Computed values

r2SCAN+rVV10 run on Sn₂InAs (Pmmn) finished: magnetization M = 0.0 μ_B/atom
r2SCAN run on Ti₂GaSiN₅ (C2/m) finished: volume = 11 Å^3/atom
r2SCAN+U run on TiGaSc₂O₅ (Cm) (remark: the magnetic order is undecided) finished: largest site-resolved magnetic moment = 0.31 Bohr magnetons, net magnetization = 0.01 T, Fermi-level spin polarization magnitude = 41 %
r2SCAN+rVV10 run on CrMgCuTe₃ (P3m1) (remark: the magnetic order is undecided) finished: largest site-resolved magnetic moment = 3.61 Bohr magnetons, Fermi-level spin polarization magnitude = 58 %
r2SCAN+rVV10 run on GeSb₂Se₅ (C2/m) finished: formation energy from the elements = -0.3 eV atom⁻¹
r2SCAN+rVV10 run on Ru₂CuOI₆ (P2/m) finished: volume = 29 Å^3/atom
r2SCAN+rVV10 run on VTe2 (P-3m1) finished: formation energy from the elements = -0.4 eV atom⁻¹
r2SCAN run on MnCo₄O₈ (P2₁/c) finished: largest site-resolved magnetic moment = 2.42 Bohr magnetons, net magnetization = 0.00 T, FM stabilisation energy against the most favourable competing order = -52 meV per magnetic atom
r2SCAN run on D88 V₅Si₃ finished: computed bandgap = 0.0 eV; vs expt.: V5Si3 (I4/mcm): band gap 0 eV (metallic, no gap)
r2SCAN run on Fe₂MnV₄ (I4/mmm) finished: largest site-resolved magnetic moment = 2.51 Bohr magnetons, net magnetization = 0.37 T, Fermi-level spin polarization magnitude = 9 %
r2SCAN run on Tc₄Ti₄Sr₇BaO₂₄ (P4/mmm) finished: volume = 12 Å^3/atom
r2SCAN run on In₃Ca₃O₄ (P-3m1), ISPIN = 1 finished: computed bandgap = 0.0 eV
r2SCAN+rVV10 run on SnP₂S₇ (P2/c) finished: volume = 27 Å^3/atom
r2SCAN run on MoIn₂O₃ (P-1) finished: density ρ = 6.34 g/cm³, ΔE vs. competing phases = 66 meV atom⁻¹, cohesion energy = 4.67 eV atom⁻¹, N(EF) = 0.26 per eV per atom
r2SCAN run on Ag₄Ca₃Si₃ (Cmcm) finished: formation energy from the elements = -0.4 eV atom⁻¹
diffusion Monte Carlo on cohesion (with LDA's fixed nodes) run on rhombohedral AlF₃ finished: cohesive energy E_coh from diffusion quantum Monte Carlo = 5.46 eV atom⁻¹; vs expt.: cohesive energy 5.35 eV per atom (heats of formation)
r2SCAN run on PtPrSi (P6₃/mmc) (remark: with spin-orbit coupling) finished: ΔE vs. competing phases = 32 meV atom⁻¹
r2SCAN run on AlNi₂MnBaAs₂ (I4/mmm) finished: density ρ = 6.16 g/cm³, ΔE vs. competing phases = 21 meV atom⁻¹, cohesion energy = 4.21 eV atom⁻¹, N(EF) = 0.36 per eV per atom
r2SCAN+rVV10 run on Pd₃CoMoP₅ (P2₁/m) finished: formation energy from the elements = -0.5 eV atom⁻¹
r2SCAN run on Mn₂NiLaN₃ (Immm) finished: formation energy from the elements = -0.8 eV atom⁻¹
r2SCAN run on AlGeBO₅ (Pnnm) finished: formation energy from the elements = -2.5 eV atom⁻¹
r2SCAN run on W₃Sc₂N₆ (P6₃/mcm) finished: formation energy from the elements = -1.3 eV atom⁻¹
r2SCAN run on Pt₆CrTi (P6₃/mmc) finished: magnetization M = 0.4 μ_B/atom
r2SCAN run on TaGd₂O₅ (P6₃/mmc) finished: computed bandgap = 0.0 eV
r2SCAN run on ScY₃Si₃ (P2₁/c) finished: density ρ = 4.19 g/cm³, ΔE vs. competing phases = 13 meV atom⁻¹, cohesion energy = 5.18 eV atom⁻¹, N(EF) = 0.60 per eV per atom
r2SCAN+rVV10 run on Mo5O14Cl2 (P21) finished: volume = 15 Å^3/atom
r2SCAN run on B₂S₃ (I2₁3) finished: density ρ = 0.59 g/cm³, ΔE vs. competing phases = 24 meV atom⁻¹, cohesion energy = 4.72 eV atom⁻¹; vs expt.: B2S3 (phase not stated): density 1.93 g/cm³, cohesive energy 4.4 eV per atom (heats of formation)
r2SCAN+rVV10 run on NbAlInTe₅ (P2₁), ISPIN = 1 finished: formation energy from the elements = -0.5 eV atom⁻¹
r2SCAN run on Mn₃MoC₂ (P-3m1) finished: modulus of elasticity in shear = 96 GPa, E = 224 GPa
r2SCAN+rVV10 run on ZrScAg₃Te₅ (P2₁/m) finished: formation energy from the elements = -0.7 eV atom⁻¹
r2SCAN run on Fe₃WP₂ (Pmn2₁) finished: magnetization M = 0.0 μ_B/atom
HSE06 run on W₃Se₅S₅ (P1) finished: computed min. direct gap = 2.12 eV